Computed values

| Compound | System | Theory | Remark | Surface segregation energy from a substitutional site in bulk Ru, solute at its most stable site on either fracture surface (negative if bound) [eV] |
|---|---|---|---|---|
| In at the [1-210](10-11) STGB in hcp Ru (tilt axis [1-210], boundary plane (10-11)) | one solute per 0.66 nm² of boundary area | r2SCAN meta-GGA | not checked against measurements | -2.64 |